{"compound": "rhombohedral calcium iridium oxide (Ca4IrO6)", "space_group": "R-3c, no. 167", "method": "hybrid DFT (HSE06)", "calculated energy band gap [eV]": 1.36}
{"compound": "trigonal MgCdSeS", "space_group": "P3m1, no. 156", "method": "hybrid DFT (HSE06)", "calculated energy band gap [eV]": 2.42}
{"compound": "Sn4SeBr6", "space_group": "Cm", "method": "hybrid DFT (HSE06)", "calculated energy band gap [eV]": 2.34}
{"compound": "Ti2AuAl", "space_group": "P4/mmm", "method": "DFT (r2SCAN)", "calculated energy band gap [eV]": 0.00}
{"compound": "triclinic SiAsS", "space_group": "P-1, no. 2", "method": "r²SCANh", "calculated energy band gap [eV]": 2.01}
{"compound": "tetragonal Ba8Sr2Au3WO16", "space_group": "P-4m2, no. 115", "method": "hybrid DFT (HSE06)", "calculated energy band gap [eV]": 1.41}
{"compound": "monoclinic gold aluminum bismuth antimonide (AuAl31Bi16Sb16)", "space_group": "C2, no. 5", "method": "hybrid DFT (HSE06)", "calculated energy band gap [eV]": 0.00}
{"compound": "tetragonal thorium ruthenium silicide (ThRuSi3)", "space_group": "I4mm, no. 107", "method": "DFT (r2SCAN)", "calculated energy band gap [eV]": 0.00}
{"compound": "triclinic lithium lanthanum silver oxide (LiLa8Ag7O16)", "space_group": "P-1, no. 2", "method": "r²SCANh", "calculated energy band gap [eV]": 4.08}
{"compound": "gamma-In2S3", "space_group": "P-3m1, no. 164", "expt.": "In2S3 (γ, P-3m1): optical gap 1.44 eV (300 K, Sb-doped, absorption)", "method": "r²SCAN+rVV10", "calculated energy band gap [eV]": 0.93}
{"compound": "orthorhombic Ho3GeTe2", "space_group": "Fddd, no. 70", "method": "r²SCAN+rVV10", "remark": "4f levels left out", "calculated energy band gap [eV]": 0.00}
{"compound": "monoclinic calcium nickel oxide (Ca2Ni3O8)", "space_group": "C2/m, no. 12", "method": "hybrid DFT (HSE06)", "calculated energy band gap [eV]": 2.48}
{"compound": "rhombohedral LiZr2(AsO4)3", "space_group": "R-3c, no. 167", "method": "hybrid DFT (HSE06)", "calculated energy band gap [eV]": 5.87}
{"compound": "monoclinic Cu2ZnSiSe2S2", "space_group": "Pc, no. 7", "method": "hybrid DFT (HSE06)", "calculated energy band gap [eV]": 2.54}
{"compound": "rhombohedral Pb2TeS", "space_group": "R-3m, no. 166", "method": "r²SCAN+rVV10", "calculated energy band gap [eV]": 0.79}
{"compound": "Pb4SeS3", "space_group": "R-3m", "method": "hybrid DFT (HSE06)", "calculated energy band gap [eV]": 0.85}